{"formula": "trigonal TiMo2Se6", "sg": "P3m1", "case": "under biaxial strain of -0.5% in the (0001) plane", "xc": "r²SCAN+D3(BJ)", "density of states within about 0.2 eV of the Fermi energy [states/eV per atom]": 0.150, "strain-induced change in total energy [meV atom⁻¹]": 0.663, "average in-plane stress (tensile positive) [GPa]": -1.057}
{"formula": "Li2TlInI4", "sg": "P2/m", "xc": "GAM", "hole eff. mass (directional harmonic avg.) [m₀]": 0.509}
{"formula": "tetragonal ordered Sn0.3Si0.7", "sg": "I-4m2", "xc": "vdW-DF3-opt2", "theoretical bandgap [eV]": 0.0}
{"formula": "tetragonal FrGaO2", "sg": "I-42d", "case": "under biaxial strain of -1.2% in the (001) plane", "xc": "r²SCAN", "cell length a [Å]": 5.893, "lattice constant c [Å]": 8.473, "density [g/cc]": 7.330, "average nearest-neighbor distance ⟨d_NN⟩ [Å]": 2.179, "shortest Ga nearest-neighbour distance [Å]": 1.844, "maximum first-shell bond length around gallium [Å]": 1.844}